DFT results

Formula, Symmetry, System, Functional, Result, lab value
Sr4Ta3O10, I4/mmm, -, DFT (r2SCAN), rigidity modulus 77 GPa; Young's modulus 200 GPa, -
Ca5Al2Sb6, Pbam, -, DFT (r2SCAN), calculated E_g 0.39 eV, "optical gap = 0.65 eV (Ca5Ga2As6 type, optical absorption)"
BiFeO3, Pna21, -, r²SCAN+U, calculated density 7.66 g/cm^3; signed distance to the hull of all other phases (positive above) 8 meV atom⁻¹, BiFeO3 (R3c): density = 8.4 g/cm³
ordered In0.5Ga1.5O3, R3, -, DFT (r2SCAN), calculated E_g 2.85 eV, In0.5Ga1.5O3 (alloy): band gap = 4.55 eV (film)
ordered Ge0.5Si0.5O2, I-4, temperature: 300, Boltzmann equation in r²SCAN, "Tr(κ_L)/3 at 300 K from DFT (r2SCAN) and the Boltzmann transport equation 11.90 W/mK; κ_lat along the lowest-conductivity axis (T = 300 K, r²SCAN) 8.90 W/mK; max-to-min anisotropy ratio of the phonon thermal conductivity at 300 K from r²SCAN BTE calculations 1.50; average phonon linewidth-to-frequency ratio at 300 K from the Boltzmann transport equation with r2SCAN 1.70 %; relative coherence contribution to the lattice thermal conductivity at 300 K (BTE, r2SCAN) 1.76 %", -
Ag4MgBeSi2Se8, P-4, -, DFT (r2SCAN), heat of formation -0.55 eV atom⁻¹, -
BePO2N (010), Cc, -, DFT (r2SCAN), valence band maximum below the vacuum level 7.34 eV, -
Mg7VO8, Fm-3m, -, r²SCAN+U, V/N 9.4 Å³/atom, -